We ran MACE-MPA-0 (machine-learned potential) on tetragonal Ca2ZnSnN (P4/mmm, no. 123) and found that its formation enthalpy is -0.6 eV/atom.
When tetragonal KInF2Cl2 (P4/mmm, no. 123) is calculated with GGA-PBEsol, the formation enthalpy is -2.1 eV/atom.
We ran GGA-PBEsol on tetragonal SrZn2GaSi (I4mm, no. 107) and found that its formation enthalpy is -0.4 eV/atom.
When rhombohedral Ti2Mn3Fe (R-3m, no. 166) is calculated with r²SCAN (remark: doubtful), the formation enthalpy is -0.1 eV/atom.
When LiZnPO4 (I-4) is calculated with r²SCAN+D3(BJ)-ATM (remark: doubtful: it includes the strain energy of another functional's geometry), the formation enthalpy is -2.3 eV/atom.
We ran GGA-PBEsol on monoclinic MoAu2 (C2/c, no. 15) and found that its formation enthalpy is 0.3 eV/atom.
When HgPb3Se3Te (R3m) is calculated with LDA, the formation enthalpy is -0.3 eV/atom.
When orthorhombic ordered Ba0.5Sr0.5Au2 (Immm, no. 71) is calculated with BEEF-vdW, the formation enthalpy is -0.8 eV/atom.
We ran GGA-PBEsol on cubic BaCd2 (Fd-3m, no. 227) and found that its formation enthalpy is -0.3 eV/atom.
When tetragonal ordered Ca4Sn0.5Ge0.5P (I4/mmm, no. 139) is calculated with GGA-PBEsol, the formation enthalpy is -0.8 eV/atom.
When rhombohedral Ba4N2FCl (R-3m, no. 166) is calculated with GGA-PBEsol, the formation enthalpy is -1.6 eV/atom.
When monoclinic BaAu2SiSe2Te2 (C2, no. 5) is calculated with GGA-PBEsol, the formation enthalpy is -0.6 eV/atom.